crystal  space group  case  theory  remark  specific surface energy [J/m2]
LaB$_{2}$N$_{3}$  C222$_{1}$, No. 20  (001) facet, alternative termination  r²SCAN+rVV10  may be polar  2.66